r2SCAN+rVV10 gives Cr on Mg's site in MgZnSe2 in P-4m2 (an ordered alloy) an unpaired-electron count n_unp at a net charge of +2 of 2, an unpaired-electron count n_unp at a net charge of +1 of 3, an unpaired-electron count n_unp at a net charge of 0 of 4, an unpaired-electron count n_unp at a net charge of -1 of 5, a m_loc(Cr), q = +2, PAW-sphere projection of 2.33 Bohr magnetons and a m_loc(Cr), q = +1, PAW-sphere projection of 2.91 Bohr magnetons. PBE0-D3(BJ)/SMD//B3LYP-D4 with no outer waters gives the aqueous conversion of [Si(C9H6NO)(OH)4]⁻ (trigonal bipyramidal, singlet, ligand bound by 1 phenolic O) to [Si(C9H6NO)(OH)4]⁻ (octahedral, singlet, ligand bound by 1 phenolic O and 1 ring N) (ligand, in any protonation state: 8-hydroxyquinolinate) (remark: not checked against measurements) a change in standard Gibbs free energy at 25 °C of 4.7 kJ mol⁻¹. rev-vdW-DF2 predicts that Co5 cluster adsorbed on clean alpha-MoO3(010) (lowest form found, unreacted with the surface) (remark: the same calculation in r2SCAN+rVV10 missed its lab check; an atom lies within the surface; may include a change of the surface itself; includes the cost of raising sunken adatoms to the surface; the flat form isn't level) has an E_detach (one atom to an isolated adatom) of -0.29 eV. PBEsol on HSE06 geometries gives the vacancy-magnesium pair (V_P–Mg_In) in InP (charge +1, spin 1/2, about C3v symmetry, nucleus: P with 4 In at 2.55 to 2.56 Å, 6.29 Å from the atom with the most spin, mean of 3 alike) (remark: this charge is never the stable one; the isotropic part lacks core polarization; in a test radical the isotropic part was over 25% off the all-electron value) an isotropic component of the phosphorus-31 hyperfine tensor of 12.0 MHz and a ³¹P anisotropic hyperfine coupling constant b (A∥ = a + 2b) of 3.33 MHz. DFT-r2SCAN predicts that a Ga atom (neighbours O at 1.84, 1.92, 2.00 and 2.02 Å; H at 1.75 Å; nearest metal In at 3.04 Å; 1.75 Å from the defect) at an O vacancy holding one H (charge +1; as H on metal; the missing O was bonded to 2 In and 1 Ga; nearest metals Ga at 1.8 Å, In at 2.2 Å, In at 2.3 Å, In at 3.6 Å and Ga at 3.7 Å) in amorphous oxide with a metal composition of In:Ga:Zn = 3:2:1 (remark: such values missed their lab check; a learned potential made the glass) has a ⁷¹Ga quadrupole coupling constant (C_Q) of -13.8 MHz and an electric-field-gradient (EFG) asymmetry η of 0.73. RPBE + harmonic transition-state theory on rescaled r2SCAN geometries and vibrations gives bromine diffusing interstitially in NiSi in No. 62 (at rest Br takes a site of Si and pushes that atom out, in the fastest direction, along [010]) (remark: not checked against measurements; the small cell strains the interstitial, raising its energy; the small cell strains the saddle, raising its energy; one saddle of the network is mostly a move of host atoms, with an assumed prefactor; most of the impurity would be trapped at vacancies, so a measured diffusivity would be lower; reaching this path from the most stable site may cost more) a base-10 logarithm of the diffusivity D (m²/s) at 100 °C of -32.3, a base-10 logarithm of the diffusivity D (m²/s) at 400 °C of -20.9, a base-10 logarithm of the diffusivity D (m²/s) at 800 °C of -15.7, an activation energy for diffusion from the Arrhenius slope at 400 °C of 1.87 eV and a log10 of the diffusion pre-exponential factor D0 (m²/s) at 400 °C of -6.9. HSE06 on r2SCAN+rVV10 geometries gives wurtzite AlN with 8.33% Zn and 8.33% Hf on the cation sublattice ((0001) film at +2% biaxial strain, one quasi-random Al40Zn4Hf4N48 cell, lowest unconstrained path found for polarization reversal in 48 formula units) (remark: not checked against measurements) a polarisation switching barrier of 69.7 meV per formula unit. HSE06 on r2SCAN geometries gives a Ga atom (bonded to 4 O; 2.54 Å from the defect) at interstitial H (charge -1; as a hydroxyl; nearest metals Zn at 2.4 Å, Zn at 2.5 Å, Zn at 2.5 Å, Ga at 2.5 Å and Zn at 2.9 Å) in amorphous In-Ga-Zn oxide (In:Ga:Zn = 1:1:2) (remark: such values missed their lab check; a learned potential made the glass; it may ionize in a larger cell; metals trap two of the electrons, and in HSE06 such forms are almost never as stable as charge +1) a ⁷¹Ga quadrupole coupling constant (C_Q) of -18.5 MHz. DD-PBE0 on HSE06 geometries gives the zirconium-calcium pair (Zr_Al–Ca_Al) in alpha-Al2O3 in No. 167 (charge -1, spin 1/2, about C3 symmetry, nucleus: O with 4 Al at 1.86 to 1.98 Å, 3.42 Å from the atom with the most spin, mean of 3 alike) an isotropic ¹⁷O hyperfine constant A_iso of -4.00 MHz, a ¹⁷O dipolar hyperfine coupling T (A∥ = a_iso + 2T) of -0.71 MHz, an oxygen-17 quadrupole coupling constant (QCC) of 2.25 MHz and a spin-up minus spin-down electron count in the atom's Voronoi cell of 0.011 electrons. r2SCAN molecular dynamics predicts that the recoil ejection of AlF from the surface of initially bare Al(111), then modified (added F: 7.3 per nm²) (kick along the outward normal to the group AlF as a whole, which has 3 Al-F bonds to the surface and whose Al lies 1.58 Å below the highest atom, 0.83 nm² cell at 0 K, one trajectory after a recoil of 9.413 eV) has a kinetic energy of AlF along the surface normal at t = 129.48 fs of 0.78 eV. HSE06 on r2SCAN geometries gives an O atom (bonded to 1 Ga and 3 Zn at 1.87 to 2.06 Å) in amorphous oxide with a metal composition of In:Ga:Zn = 1:2:1 (defect-free, quenched sample 7) (remark: such values missed their lab check; a learned potential made the glass) a C_Q(¹⁷O) of -2.86 MHz. r2SCAN on r2SCAN+rVV10 geometries predicts that one He atom in amorphous SnO2 (at one cell's bottleneck, in a ring of 4 Sn and 4 O atoms, centred 1.54 Å from the nearest atom of the undisturbed glass, closest contact He to O 1.95 Å) (remark: not checked against measurements; a learned potential made the glass; bonds of the glass change) has an ETS − E_gas for permeation (TS: highest point of the easiest path through the glass, gas: free-gas reference state) of 1.56 eV and a migration barrier from the lowest-energy site to the highest saddle point on the most favorable path through the glass of 1.16 eV. r2SCAN+rVV10 predicts that anion-substituted t-phase ZrO2 (P42/nmc) with 3.12% N and 3.12% F on anion sites (stress-free, Zr32O60N2F2 cell) has an average bond length of F of 2.213 Å. r2SCAN on HSE06 geometries predicts that the oxygen-magnesium pair (O_N–Mg_B) in h-BN (at the measured lattice, charge +1, spin 1/2, about Cs symmetry, nucleus: N with 3 B at 1.44 to 1.45 Å, 2.43 Å from the atom with the most spin, mean of 2 alike, the higher in isotropic coupling's size of 2 such) has a ¹⁴N NQCC of 0.16 MHz and a spin-up minus spin-down electron count in the atom's Voronoi cell of 0.030 electrons. rev-vdW-DF2//r2SCAN+rVV10 predicts that a neutral As atom on N's site in clean (0001) face of AlN in the (2×2) aluminum-adatom phase (1.00 nm² cell) (remark: r2SCAN+rVV10 missed its lab check; includes a rearrangement of the surface) has a segregation energy from the sixth atomic layer to the second atomic layer (negative if favourable) of -2.70 eV and a segregation energy from the sixth atomic layer to the fourth atomic layer (negative if favourable) of -0.69 eV. rev-vdW-DF2 predicts that the reaction Ru(acac)3(g) + 1/2 H2(g) → Ru(s) + Hacac(g) + 2 CH2CO(g) + 5/2 C2H4(g) + CO2(g) (Hacac: acetylacetone (enol), acac: acetylacetonate) (remark: this method missed its lab check, putting depositions too far uphill) has a ΔEel for the reaction of 3.83 eV, a thermodynamic driving force as ΔG of reaction at 200 °C, each gas at 1 bar of -0.58 eV, a thermodynamic driving force as ΔG of reaction at 300 °C, each gas at 1 bar of -1.42 eV and a thermodynamic driving force as ΔG of reaction at 400 °C, each gas at 1 bar of -2.24 eV. DFT-r2SCAN gives an O atom (bonded to 2 Ga and 1 Zn; 2.62 Å from the defect) at an O vacancy holding one H (charge -1; as H on metal; the missing O was bonded to 3 Ga; nearest metals Ga at 1.2 Å, Ga at 1.8 Å, Ga at 2.8 Å, Ga at 2.9 Å and Zn at 3.5 Å) in gallium zinc oxide (amorphous, 2 Ga per 1 Zn) (remark: not checked against measurements; a learned potential made the glass; metals trap two of the electrons; without the cell's charged background, about 0.2 eV higher per unit of positive charge; with the core hole its sign may differ) an initial-state O 1s core-level binding energy shift relative to the O average in the defect-free film of -0.35 eV and a defect-induced initial-state shift in the O 1s binding energy of the same atom of -0.07 eV. DFT-HSE06 predicts that an N dangling bond (backed by two Si) with added H near the interface of SiO2 on Si3N4 (model 2) (2.9 Å into the amorphous Si3N4 from interface 2) (remark: one site in one model; shallow levels aren't counted; a lower structure may be missing) has a most stable charge state over the full EF range of the a-Si3N4 bandgap of 0.00 e. r2SCAN ΔSCF on r2SCAN+rVV10 geometries gives an I atom (in I3Ti; bonded to Ti, and to Rh of the surface) of reacted TiI4 (split into I3Ti (on Rh) and I (on Rh)) on bare (111)-oriented rhodium surface (coverage 1.01 per nm²) (remark: its lab check passed, but had no case like this; other products may be lower) a binding energy of the I 3d5/2 photoemission line (zero at the Fermi level, calibrated using one measured line) of 619.50 eV. HSE06 on r2SCAN geometries gives a Zn atom (bonded to 4 O at 1.90 to 2.10 Å) in amorphous In-Ga-Zn oxide (In:Ga:Zn = 1:3:6) (defect-free, quenched sample 8) (remark: such values missed their lab check; a learned potential made the glass) a zinc-67 quadrupolar coupling C_Q of -20.8 MHz. ωB97X-D3(BJ) predicts that the metathesis reaction Rh(CH2CHCH2)(CO)2 + SiCl(CH3)3 → RhCl(CO)2 + Si(CH2CHCH2)(CH3)3 in the gas phase has a new Rh–Cl bond length in the first product of 2.24 Å, a Mayer bond order of the new Rh-Cl bond in the first product of 0.84, a partial atomic charge (Hirshfeld) on Rh in product 1 of 0.27 e, a r(Si–C) for the bond formed in the second product of 1.89 Å, a Mayer bond index for the Si-C bond formed in the second product of 1.03 and a Hirshfeld charge on Si in the second product of 0.39 e. rev-vdW-DF2//r2SCAN+rVV10 predicts that the reaction O-H* + InMe2Cl → O-InMeCl* + CH4 (first ligand exchange) on hydroxylated bixbyite In2O3(111), with 3.4 bridging OH per nm² (1.78 nm² cell) (remark: not checked against measurements) has a binding energy before reaction (negative if bound) of -1.75 eV, a reaction energy after desorption of the gaseous product, relative to the separated reactants of -1.95 eV, a reaction energy from separated reactants to adsorbed products, before desorption of -2.03 eV and a desorption energy of the gaseous product of 0.08 eV. HSE06-D3(BJ)//r2SCAN+rVV10 gives the etch step *Al + *NH + HCl(g) + H2O(g) → *Al-Cl + *NH-H + H2O(g) (HCl splitting its H-Cl bond over Al and NH, with H2O as the proton's relay) on slab of AlN(10-10) with one OH adsorbed at each top-layer Al site and one H at each top-layer N site (0.93 nm² cell) (remark: not checked against measurements; a better way to the gas may need less; a higher saddle may lie on the way; a lower path may exist; the saddle covers only a later part of the step; the surface is metastable, as it has a lower form) an overall reaction barrier, taken as the greatest climb from any state to a later one on the energy profile including desorption of 2.55 eV. TASK on r2SCAN geometries gives cerium-doped c-SrTiO3 (Pm-3m) (Ce on 12.5% of Ti sites, 2.1×10²¹ Ce atoms per cm³) (periodic array of neutral dopants, at the undoped r2SCAN lattice, no spin-orbit coupling) (remark: not checked against measurements; forms that distort the whole host were lower) a ratio of free-carrier concentration in the host bands to dopant concentration of 0.00.